Al1 Ru1 [Pm-3m, No. 221], N atom adsorption on the (110) surface, N adsorbed in the middle of the terrace on unreconstructed vicinal (5 4 -1), binding to 2 terrace Ru, 10.9 Å wide terraces, one N every 10.3 Å along the [1-11] step direction by DFT-PBEsol (remark: converged only to about 0.04 eV) -> change in the work function from the clean surface's (the lower of its 2 distinct values) 0.10 eV, change in the work function from the clean surface's (the higher of its 2 distinct values) 0.11 eV
Ru [P63/mmc], solute W on the (0001) surface, unreconstructed, with the B step (close-packed, with a triangular microfacet), on the vicinal (01-19) surface with terraces 10.5 Å wide on average, between A and B steps in turn, one W per 8.1 Å of step, with W as an adatom on the terrace, in an hcp hollow by DFT-PBEsol (remark: converged only to about 0.04 eV) -> change in the work function from the clean surface's -0.29 eV